When a P-for-C substitution in Ga₂CO (P3m1) (site fraction 1/9) is calculated with PBEsol, the substitution energy E_sub is -1.34 eV.

We ran PBE on a neutral Li monovacancy in β-LiPb (Pm3̄m) (32-atom supercell, Pb-rich conditions) (remark: doubtful) and found that its formation enthalpy is 0.30 eV.

We ran PBEsol on the (100) face of Cd₂ZnS₃ (C2) (18.0 Å thick film) and found that its ionisation energy is 6.00 eV.

When the (100) face of ordered InSe₀.₅S₀.₅ (Pmn2₁) (8.1 Å thick film) is calculated with HSE06@PBE, the ionisation energy is 5.79 eV.